Computed values

Al₃Ga₄MgBa₂ (space group P4̄m2, No. 115), neutral V_Ba defect, 30-atom supercell, elemental reference states; HSE (remark: doubtful: it includes the strain energy of another functional's geometry); formation energy: 3.45 eV
FeMnZrP₂ (space group I4̄m2, No. 119), Sc_Zr defect, site fraction 1/5; r²SCAN; density of states within about 0.4 eV of the Fermi energy: 0.534 states/eV per atom
In₈Cu₂AgNi (space group C222, No. 21), Li_Cu defect (next to 8 In and 2 Ni), site fraction 1/6; GGA-PBEsol; density of states within about 0.4 eV of the Fermi energy: 0.394 states/eV per atom
Ni9Al2Ga (space group P4/mmm); GGA-PBEsol; total magnetic moment per atom: 0.17 μB/atom
AgPdSrBa (space group F4̄3m, No. 216), (110) surface, 13.5 Å thick film; GGA-PBEsol; density of states within about 0.2 eV of the Fermi energy: 0.612 states/eV per atom
CoSc₂SiGe (space group C2/m, No. 12), (010) surface, 3.9 Å thick film; PET-OMat-S (machine-learned potential); E_surf: 1.69 J m-2
Al₅W₂ (space group P4/mbm, No. 127); EAM (force field) (remark: without LO-TO splitting); highest phonon wavenumber at q = 0 (without LO–TO splitting): 283 cm^-1
Mo₂TaTi₂ (space group R3̄m, No. 166); MACE-MPA-0 (machine-learned potential); elastic stiffness c44: 78.40 GPa; polycrystalline Poisson's ratio ν (Hill average): 0.343; polycrystalline P-wave velocity: 5.417 km s⁻¹; polycrystalline transverse sound velocity: 2.648 km s⁻¹; θD^el: 348.5 K